First-principles data

wurtzite BeO [P63mc], (10-10) facet, 18.7 Å slab
functional: Tersoff (force field)
surface formation energy: 0.8 J/m^2

trigonal Cd3SSe2 [P-3m1], (11-20) facet, 5.9 Å slab
functional: DFT (PBEsol)
DOS within ~0.2 eV of E_F: 0.344 states/eV per atom

FeCo2NiPd4 [Pm]
functional: EAM (force field)
G_Hill: 54.28 GPa
polycrystalline Young's modulus (Hill): 147.9 GPa
maximum phonon frequency at Γ (simulation cell): 261.8 cm^-1
mixing energy relative to FeCo2Ni5 and FeCo2Pd5 in the Pm structure: 26.18 meV atom⁻¹

monoclinic TaNbO5 [P2/m], H_{O} (site 6 of 6), doped with 5% hydrogen
functional: DFT (PBE)
remark: doubtful
total spin moment m_s of the cell: 0.112 μB
highest spin moment of any atom: 0.020 μB